{"formula": "4H-carborundum", "case": "Mn-on-Si substitution, on the hexagonal site of Si, net spin 4 μB at charge -1 and 5 μB at charge -2", "xc": "HSE06 + one-dimensional multiphonon theory", "remark": "from an extrapolated curve; other routes probably dominate; such values missed their lab check badly, and real capture can be far faster", "hole capture cross-section σp at 300 K via direct multiphonon emission, defect charge q = -2 before capture [cm²]": 3.9e-24, "hole capture cross-section σp at 150 K via direct multiphonon emission, defect charge q = -2 before capture [cm²]": 4e-24, "hole capture cross-section σp at 450 K via direct multiphonon emission, defect charge q = -2 before capture [cm²]": 9.4e-24, "nonradiative hole capture coefficient at 300 K, direct multiphonon emission, for a centre initially in charge state -2 [cm³/s]": 3.6e-17, "thermal activation energy of σp near 300 K, hole capture by the defect in charge state -2 [eV]": 0.03}